Simulation summary

GaSb (gallium(III) antimonide) [R$\bar{3}$m, no. 166] by HSE06 hybrid DFT (remark: doubtful: it includes the strain energy of another functional's geometry) → energy relative to the zinc blende structure 90.64 meV/atom
SC16 gallium monoarsenide [Pa$\bar{3}$, no. 205] by r²SCANh (remark: doubtful: it includes the strain energy of another functional's geometry) → energy relative to the zinc blende structure 175.3 meV/atom
InP (indium monophosphide) [P$\bar{6}$m2, no. 187] by RPA@r²SCAN → energy relative to the zinc blende structure 445.5 meV/atom
rock-salt magnesium selenide by DFT-LDA → energy relative to the zinc blende structure -57.55 meV/atom
ZnSe [P42/mnm] by WC (remark: doubtful: it includes the strain energy of another functional's geometry) → energy relative to the zinc blende structure 53.93 meV/atom
cinnabar (mercury(II) sulfide) by rev-vdW-DF2 → energy relative to the zinc blende structure -27.89 meV/atom
wurtzite beryllium selenide by rev-vdW-DF2 → energy relative to the zinc blende structure 7.32 meV/atom
BeTe (beryllium telluride) [P4$_2$/mnm, no. 136] by MS1 → energy relative to the zinc blende structure 68.86 meV/atom
NiAs-type magnesium telluride [P6$_3$/mmc, no. 194] by WC (remark: doubtful: it includes the strain energy of another functional's geometry) → energy relative to the zinc blende structure -21.86 meV/atom
wurtzite gallium monophosphide by GFN1-xTB (tight binding) → energy relative to the zinc blende structure 7.12 meV/atom
BeO (beryllium monoxide) [P4$_2$/mnm, no. 136] by DFT (PBEsol) → energy relative to the zinc blende structure 12.15 meV/atom
BAs [Fm-3m] by HSE06 hybrid DFT (remark: doubtful: it includes the strain energy of another functional's geometry) → energy relative to the zinc blende structure 1073 meV/atom
BP (boron monophosphide) [Fm$\bar{3}$m, no. 225] by rSCAN (remark: doubtful: it includes the strain energy of another functional's geometry) → energy relative to the zinc blende structure 1195 meV/atom